Calculated properties

the reaction H2* → 2 H* on Ru(0001) precovered with 3.1 Me-amd per nm² (1.59 nm² cell, Me-amd: N,N'-dimethylacetamidinate) was studied in RPBE//rev-vdW-DF2 (remark: no saddle was found on the path; the clean surface's cell may differ in width; the top lies below the separated reactants or products), where its highest energy along the proposed pathway minus the clean-surface value, both relative to the gas phase equals 0.28 eV.